DFT results

CH3NHCH2CH2N(CH3)CH3 surface species on a NiAl(100) slab with aluminum termination was studied in RPBE//rev-vdW-DF2 (remark: the same calculation in rev-vdW-DF2 missed its lab check), where its E_ad (negative = bound) equals -0.62 eV and its formation energy w.r.t. CH4(g) + NH3(g) + H2(g) equals 5.45 eV.

Within RPBE//rev-vdW-DF2, SiH3Cl* on Mo3Si(110) (Si-terminated) with 17.7 Mo per nm² pre-adsorbed (supercell area of 1.35 nm²) (remark: the same calculation in rev-vdW-DF2 missed its lab check on clean surfaces; an adsorbed state may be short-lived; it may split as it lands) is found to have an E_ad (negative = bound) of -0.24 eV.

CF4 adsorbed on bare hexagonal La2O3(0001) (coverage 0.83 per nm², intact) was studied in ωB97M-V//r2SCAN+rVV10 (remark: not checked against measurements), where its energy of adsorption, negative when adsorption is favorable equals -0.27 eV.

NH2/GaN(0001), H on 3/4 of the outermost Ga atoms (molecularly adsorbed at 0.95 per nm²) was studied in rev-vdW-DF2//r2SCAN+rVV10 (remark: not checked against measurements; the slab has an unscreened polarization field; at best metastable, as a reacted form is lower in r2SCAN+rVV10), where its energy of adsorption, negative when adsorption is favorable equals -1.74 eV.